According to DD-PBE0, V_O containing one H in a-SnO2 (averaged over sites) (remark: a learned potential made the glass; not checked against measurements; some of its traps are shallow in r2SCAN, and may ionise in a larger cell; at some sites another trap is over 1 eV lower) has a transition level below conduction band (+1/-1) of -0.56 eV and a transition level below conduction band (+1/-1, after any downhill hop at each charge) of -1.03 eV.
At the DD-PBE0 level, interstitial O in amorphous InGaZnO4 (cooled at 270 K/ps) (at a site where it rests at charge 0 as a peroxide ion, with O bonded to Ga at 1.98 Å, Ga at 2.12 Å, and O bonded to In at 2.09 Å, In at 2.22 Å) (remark: a learned potential made the glass; not checked against measurements, and a related check on crystals missed; a single hole may be bound too weakly; one site in one model; includes a lasting rearrangement of the glass; a lower form of another sort isn't counted) shows a transition level below conduction band (-1/-2) of 2.32 eV and a transition level above valence band (-1/-2) of 0.97 eV.
According to hybrid DFT (HSE06), chlorine substituting for oxygen in amorphous gallium zinc oxide with Ga:Zn = 1:1 (O site originally coordinated by two Ga at 1.84 and 1.89 Å and one Zn at 1.91 Å) (remark: a learned potential made the glass; not checked against measurements; one site in one model; one of its charges may have a lower form; includes a lasting rearrangement of the glass) has a transition level below conduction band (+1/-1) of 0.06 eV.
At the hybrid DFT (HSE06) level, Ni on Mo's site in 2H-MoS2 (P63/mmc) (remark: a charge may not be stable; less sure for a partly filled d or f shell; a lower state may be missing; this method missed its lab check) shows a transition level below conduction band (0/-1) of 0.88 eV, a transition level below conduction band (-1/-2) of 0.07 eV and a transition level below conduction band (-2/-4) of 0.05 eV.